Calculated properties

formula  symmetry  system  functional  result
tetragonal Cu2HfSi2  I4/mmm, no. 139  wavelength: 633, thickness: 10  PBEsol  lowest plasma energy Ep over electric-field directions 3.20 eV; ωp,mid/ωp,max (principal values) 1; spectral reflectance at 633 nm 56 %; quasi-static Q_LSPR (−ε1/ε2) at 633 nm 0.00; lightness L* 79; a* 0.00
tetragonal CdLaSrH  P4/nmm, no. 129  wavelength: 633, thickness: 10  r2SCAN  lowest plasma energy Ep over electric-field directions 3.42 eV; spectral reflectance at 633 nm 61 %; quasi-static Q_LSPR (−ε1/ε2) at 633 nm 0.73; lightness L* 80; a* -3; CIE 1976 colour parameter b* 14
rhombohedral ThYP2  R-3m, no. 166  -  r2SCAN  lowest plasma energy Ep over electric-field directions 4.53 eV; solar absorption efficiency of a flat surface 57 %; quasi-static Q_LSPR (−ε1/ε2) at 633 nm 0.00; spectral reflectance at 633 nm 25 %; visible light transmittance of a film 10 nm thick 55 %; difference in %R between polarizations (λ = 633 nm) 3 points
orthorhombic AlPtSc  Pnma, no. 62  wavelength: 633, thickness: 10  PBE  lowest plasma energy Ep over electric-field directions 2.71 eV; spectral reflectance at 633 nm 53 %; quasi-static Q_LSPR (−ε1/ε2) at 633 nm 0.00; lightness L* 78; a* 0.00; CIE 1976 colour parameter b* 4
cubic Al5Pt4Si3  P-43m, no. 215  -  r2SCAN  lowest plasma energy Ep over electric-field directions 5.61 eV; solar absorption efficiency of a flat surface 26 %; quasi-static Q_LSPR (−ε1/ε2) at 532 nm 1.33; spectral reflectance at 532 nm 59 %; visible light transmittance of a film 10 nm thick 70 %; difference in %R between polarizations (λ = 532 nm) 0 points
rhombohedral SnGa6Ta2C  R-3m, no. 166  wavelength: 532, thickness: 10  PBEsol  lowest plasma energy Ep over electric-field directions 3.55 eV; ωp,mid/ωp,max (principal values) 1; spectral reflectance at 532 nm 82 %; quasi-static Q_LSPR (−ε1/ε2) at 532 nm 1.24; lightness L* 92; a* -1
tetragonal BaSbTe3F  P4/nmm, no. 129  -  r²SCAN+rVV10  lowest plasma energy Ep over electric-field directions 0.08 eV; solar absorption efficiency of a flat surface 30 %; quasi-static Q_LSPR (−ε1/ε2) at 633 nm 2.96; spectral reflectance at 633 nm 69 %
cubic ReO3  Pm-3m  wavelength: 633, thickness: 10  r2SCAN  lowest plasma energy Ep over electric-field directions 5.88 eV; photon-energy span of the optically clear window above the lowest-lying plasmon mode 0.68 eV; spectral reflectance at 633 nm 88 %; quasi-static Q_LSPR (−ε1/ε2) at 633 nm 6.42; lightness L* 77; a* 31
monoclinic NbSe3  P2_1/m, no. 11  wavelength: 633, thickness: 10  r2SCAN  lowest plasma energy Ep over electric-field directions 1.60 eV; ωp,mid/ωp,max (principal values) 0.43; spectral reflectance at 633 nm 41 %; quasi-static Q_LSPR (−ε1/ε2) at 633 nm 0.00; lightness L* 66; a* 9
trigonal Sr14C38P7  P-3, no. 147  wavelength: 633, thickness: 10  r²SCAN+rVV10  lowest plasma energy Ep over electric-field directions 0.33 eV; ωp,mid/ωp,max (principal values) 1; photon-energy span of the optically clear window above the lowest-lying plasmon mode 0.00 eV; spectral reflectance at 633 nm 19 %; quasi-static Q_LSPR (−ε1/ε2) at 633 nm 0.00; lightness L* 53
tetragonal PbCa3F4  P4/mmm, no. 123  -  r²SCAN+rVV10  lowest plasma energy Ep over electric-field directions 0.07 eV; solar absorption efficiency of a flat surface 44 %; quasi-static Q_LSPR (−ε1/ε2) at 633 nm 1.07; spectral reflectance at 633 nm 66 %
tetragonal Lu4S5  I4/m, no. 87  -  r2SCAN  lowest plasma energy Ep over electric-field directions 3.87 eV; solar absorption efficiency of a flat surface 52 %; visible light transmittance of a film 200 nm thick 12 %
orthorhombic PtCa3  Cmcm, no. 63  wavelength: 633, thickness: 10  r2SCAN  lowest plasma energy Ep over electric-field directions 2.09 eV; spectral reflectance at 633 nm 62 %; quasi-static Q_LSPR (−ε1/ε2) at 633 nm 0.64; lightness L* 82; a* -2; CIE 1976 colour parameter b* 10
tetragonal Pt3Ca4  P4/mmm, no. 123  wavelength: 633, thickness: 10  PBEsol  lowest plasma energy Ep over electric-field directions 2.38 eV; spectral reflectance at 633 nm 72 %; quasi-static Q_LSPR (−ε1/ε2) at 633 nm 1.14; lightness L* 85; a* -4; CIE 1976 colour parameter b* 24
rhombohedral Ga2Mg2Li  R-3m, no. 166  wavelength: 250, thickness: 10  PBEsol  lowest plasma energy Ep over electric-field directions 6.01 eV; ωp,mid/ωp,max (principal values) 1; spectral reflectance at 250 nm 86 %; quasi-static Q_LSPR (−ε1/ε2) at 250 nm 4.53; lightness L* 93; a* 0.00
KNb2O5  I41/amd  -  r2SCAN  lowest plasma energy Ep over electric-field directions 0.76 eV; solar absorption efficiency of a flat surface 58 %; quasi-static Q_LSPR (−ε1/ε2) at 633 nm 0.00; spectral reflectance at 633 nm 27 %; visible light transmittance of a film 10 nm thick 97 %; difference in %R between polarizations (λ = 633 nm) 71 points
CaMg4Hg  Cmmm  wavelength: 300, thickness: 10  PBEsol  lowest plasma energy Ep over electric-field directions 5.85 eV; spectral reflectance at 300 nm 72 %; quasi-static Q_LSPR (−ε1/ε2) at 300 nm 2.18; lightness L* 92; a* 1; CIE 1976 colour parameter b* 1
BaSb2Te  P4/mmm  wavelength: 633, thickness: 10  PBEsol  lowest plasma energy Ep over electric-field directions 6.53 eV; ωp,mid/ωp,max (principal values) 0.95; spectral reflectance at 633 nm 73 %; quasi-static Q_LSPR (−ε1/ε2) at 633 nm 1.13; lightness L* 87; a* 0.00
cubic AlY3  Pm-3m, no. 221  wavelength: 633, thickness: 10  PBEsol  lowest plasma energy Ep over electric-field directions 3.71 eV; spectral reflectance at 633 nm 63 %; quasi-static Q_LSPR (−ε1/ε2) at 633 nm 0.51; lightness L* 81; a* -2; CIE 1976 colour parameter b* 14
monoclinic Nb16Ac2Ba5O40  P2/m, no. 10  wavelength: 555, thickness: 200  r2SCAN  lowest plasma energy Ep over electric-field directions 0.74 eV; ωp,mid/ωp,max (principal values) 0.24; spectral reflectance at 555 nm 14 %; quasi-static Q_LSPR (−ε1/ε2) at 555 nm 0.00; lightness L* 44; a* 7
RbNi3Se4  P6/mmm  -  r2SCAN  lowest plasma energy Ep over electric-field directions 0.47 eV; solar absorption efficiency of a flat surface 70 %; visible light transmittance of a film 200 nm thick 0.0 %
tetragonal BiCaI  P4/nmm, no. 129  -  r2SCAN  lowest plasma energy Ep over electric-field directions 0.48 eV; solar absorption efficiency of a flat surface 43 %; quasi-static Q_LSPR (−ε1/ε2) at 633 nm 0.20; spectral reflectance at 633 nm 65 %; visible light transmittance of a film 10 nm thick 80 %
tetragonal ReMoO6  P4/mmm, no. 123  -  r2SCAN  lowest plasma energy Ep over electric-field directions 4.65 eV; solar absorption efficiency of a flat surface 49 %; quasi-static Q_LSPR (−ε1/ε2) at 633 nm 0.00; spectral reflectance at 633 nm 5 %; visible light transmittance of a film 10 nm thick 84 %; difference in %R between polarizations (λ = 633 nm) 0 points
cubic HgNa3  Fm-3m, no. 225  -  r2SCAN  lowest plasma energy Ep over electric-field directions 5.28 eV; solar absorption efficiency of a flat surface 23 %; quasi-static Q_LSPR (−ε1/ε2) at 800 nm 1.12; spectral reflectance at 800 nm 77 %; visible light transmittance of a film 10 nm thick 52 %; difference in %R between polarizations (λ = 800 nm) 0 points
orthorhombic Ga2Zn2Ca3  Immm, no. 71  wavelength: 633, thickness: 10  r²SCAN+rVV10  lowest plasma energy Ep over electric-field directions 1.88 eV; spectral reflectance at 633 nm 69 %; quasi-static Q_LSPR (−ε1/ε2) at 633 nm 0.61; lightness L* 84; a* 1; CIE 1976 colour parameter b* 5
orthorhombic Fe2USiC  Cmcm, no. 63  wavelength: 450, thickness: 10  PBEsol  lowest plasma energy Ep over electric-field directions 2.09 eV; spectral reflectance at 450 nm 48 %; quasi-static Q_LSPR (−ε1/ε2) at 450 nm 0.06; lightness L* 80; a* -1; CIE 1976 colour parameter b* 8
CaGeN  P4/nmm  wavelength: 550, thickness: 20  r²SCAN+rVV10  lowest plasma energy Ep over electric-field directions 1.72 eV; photon-energy span of the optically clear window above the lowest-lying plasmon mode 0.00 eV; spectral reflectance at 550 nm 59 %; quasi-static Q_LSPR (−ε1/ε2) at 550 nm 0.00; lightness L* 81; a* -3
cubic Rh3Lu  Pm-3m, no. 221  -  r²SCAN+rVV10  lowest plasma energy Ep over electric-field directions 5.93 eV; solar absorption efficiency of a flat surface 27 %; quasi-static Q_LSPR (−ε1/ε2) at 633 nm 0.90; spectral reflectance at 633 nm 75 %; visible light transmittance of a film 10 nm thick 19 %; difference in %R between polarizations (λ = 633 nm) 0 points
monoclinic Zr2CaSe4  P2/m, no. 10  -  r2SCAN  lowest plasma energy Ep over electric-field directions 1.58 eV; solar absorption efficiency of a flat surface 62 %; quasi-static Q_LSPR (−ε1/ε2) at 633 nm 0.00; spectral reflectance at 633 nm 22 %; visible light transmittance of a 10 nm thick film 56 %
monoclinic ZrTe3  P2_1/m, no. 11  wavelength: 633, thickness: 10  r2SCAN  lowest plasma energy Ep over electric-field directions 1.05 eV; spectral reflectance at 633 nm 42 %; quasi-static Q_LSPR (−ε1/ε2) at 633 nm 0.00; lightness L* 68; a* 4; CIE 1976 colour parameter b* 3
orthorhombic ZrMgSi  Pnma, no. 62  wavelength: 633, thickness: 10  PBEsol  lowest plasma energy Ep over electric-field directions 2.30 eV; spectral reflectance at 633 nm 51 %; quasi-static Q_LSPR (−ε1/ε2) at 633 nm 0.00; lightness L* 76; a* 0.00; CIE 1976 colour parameter b* 0.00
cubic SnAuLi  F-43m, no. 216  -  r2SCAN  lowest plasma energy Ep over electric-field directions 7.24 eV; solar absorption efficiency of a flat surface 20 %; quasi-static Q_LSPR (−ε1/ε2) at 633 nm 2.91; spectral reflectance at 633 nm 86 %; visible light transmittance of a film 10 nm thick 52 %